transition-state theory on ωB97M-V//r²SCAN+rVV10 gives the reaction O-H* + TiCl4 → O-TiCl3* + HCl on amorphous Al2O3 with 7.2 OH per 100 Å² of surface (1.11 nm² cell, gas at 10 Pa) (remark: r2SCAN+rVV10 missed its lab check on sticking probabilities; one patch of a glass that a learned potential made; other bonds change too; the slab has a lower form; with estimated vibrations) an Arrhenius activation energy at 250 °C, relative to the adsorbed state of 0.57 eV, a log10 of the first-order rate constant for reaction of the adsorbed species, in s⁻¹, at 250 °C of 6.6, a log10(k_rev/s⁻¹) at 250 °C of 9.2 and a base-10 logarithm of the reactive sticking coefficient, 250 °C of 0.0.

transition-state theory on ωB97M-V//r²SCAN+rVV10 predicts that the reaction O-H* + Ru(dmpd)2 → O-Ru(dmpd)* + Hdmpd (Ru(dmpd)2 = bis(2,4-dimethylpentadienyl)ruthenium) at a full inhibitor layer of bis(dimethylamino)dimethylsilane (bound by SiMe2(NMe2)2 + H* → SiC4H12N* + C2H7N; 2.1 per nm²), less one molecule per cell, on amorphous SiO2 with 4.1 OH per nm² (1.45 nm² cell, gas at 10 Pa) (remark: not checked against measurements; one patch of a glass that a learned potential made; the reference layer relaxed to a lower form; the slab has a lower form; with estimated vibrations) has an Arrhenius activation energy at 250 °C, relative to the adsorbed state of 1.31 eV, a log10 of the first-order rate constant for reaction of the adsorbed species, in s⁻¹, at 250 °C of 1.2, a log10(k_rev/s⁻¹) at 250 °C of 3.4, an Arrhenius-form activation energy for release of the gaseous product from the surface at 250 °C of 1.43 eV, a 250 °C desorption rate constant of the gaseous product, as log10(k/s⁻¹) of 5.9 and a base-10 logarithm of the reactive sticking coefficient, 250 °C of -10.4.

transition-state theory on optB88-vdW//r²SCAN+rVV10 predicts that the reaction MoO2Cl2 → MoO2Cl* + Cl* at a full inhibitor layer of acetic acid (bound by AcOH → C2H3O2* + ½ H2; 7.6 per nm²) on clean Ru(0001) (1.57 nm² cell, gas at 10 Pa) (remark: not checked against measurements; the adsorbed precursor is ionized, so this holds only at about one per cell; the inhibitors move aside, over an unknown barrier; with estimated vibrations) has an Arrhenius activation energy at 400 °C, relative to the adsorbed state of 1.65 eV, a log10 of the first-order rate constant for reaction of the adsorbed species, in s⁻¹, at 400 °C of -0.1 and a log10 of the site-normalized forward reaction rate in s⁻¹ at 400 °C, treating the reaction as irreversible of -7.6.

transition-state theory on optB88-vdW//r²SCAN+rVV10 predicts that the reaction N-H* + Hf(NMe2)4 → N-Hf(NMe2)3* + HNMe2 (Hf(NMe2)4 = tetrakis(dimethylamido)hafnium) at a full inhibitor layer of 2,2,6,6-tetramethyl-3,5-heptanedione (enol) (bound by Hthd + NH2* → C11H19O2* + NH3; 1.7 per nm²) on amorphous Si3N4 film surface with NH2 and NH site densities of 4.3 and 4.3 nm⁻², respectively (1.16 nm² cell, gas at 10 Pa) (remark: not checked against measurements; from a constrained structure, not a true saddle; its edge-sharing tetrahedra may be unusually reactive; one patch of a glass that a learned potential made; the slab has a lower form; with estimated vibrations) has an Arrhenius activation energy at 250 °C, relative to the adsorbed state of 6.32 eV, a log10 of the first-order rate constant for reaction of the adsorbed species, in s⁻¹, at 250 °C of -52.3 and a base-10 logarithm of the reactive sticking coefficient, 250 °C of -63.6.

transition-state theory on r²SCAN+rVV10 predicts that the reaction HfCl4 → HfCl3* + Cl* at a full inhibitor layer of N,N-dimethylaniline (bound by PhNMe2 → C8H10N* + ½ H2; 2.0 per nm²) on clean W(110) (1.48 nm² cell, gas at 10 Pa) (remark: not checked against measurements; with estimated vibrations) has an Arrhenius activation energy at 250 °C, relative to the adsorbed state of 0.27 eV, a log10 of the attempt frequency for reaction from the adsorbed state in s⁻¹ at 250 °C of 13.1, a log10 of the first-order rate constant for reaction of the adsorbed species, in s⁻¹, at 250 °C of 10.5, a log10(k_rev/s⁻¹) at 250 °C of 12.1 and a log10 of the site-normalized forward reaction rate in s⁻¹ at 250 °C, treating the reaction as irreversible of 4.1.

transition-state theory on optB88-vdW//r²SCAN+rVV10 gives the reaction [C2H5O]* + Mo(PhEt)2 → [C2H5O]Mo(PhEt)* + PhEt (Mo(PhEt)2 = bis(ethylbenzene)molybdenum) at a full inhibitor layer of ethanol (bound by EtOH → C2H5O* + ½ H2; 6.7 per nm²), less one molecule per cell, on clean TiN(100) surface (1.78 nm² cell, gas at 10 Pa) (remark: not checked against measurements; an unconfirmed saddle; with estimated vibrations) an Arrhenius activation energy at 250 °C, relative to the adsorbed state of 2.42 eV, a log10 of the first-order rate constant for reaction of the adsorbed species, in s⁻¹, at 250 °C of -10.5, a log10(k_rev/s⁻¹) at 250 °C of 7.0 and a base-10 logarithm of the reactive sticking coefficient, 250 °C of -19.6.

transition-state theory on rev-vdW-DF2//r²SCAN+rVV10 gives the reaction O-H* + Ru(tmm)(CO)3 → O-Ru(CO)3(tmm·H)* (Ru(tmm)(CO)3 = tricarbonyl(trimethylenemethane)ruthenium) at a full inhibitor layer of trimethoxy(propyl)silane (bound by Si(nPr)(OMe)3 + H* → SiC5H13O2* + CH4O; 2.5 per nm²), less one molecule per cell, on amorphous HfO2 with 6.7 OH per 100 Å² of surface (1.19 nm² cell, gas at 10 Pa) (remark: not checked against measurements; one patch of a glass that a learned potential made; with estimated vibrations) an Arrhenius activation energy at 250 °C, relative to the adsorbed state of 1.41 eV, a log10 of the first-order rate constant for reaction of the adsorbed species, in s⁻¹, at 250 °C of -1.7 and a base-10 logarithm of the reactive sticking coefficient, 250 °C of -14.5.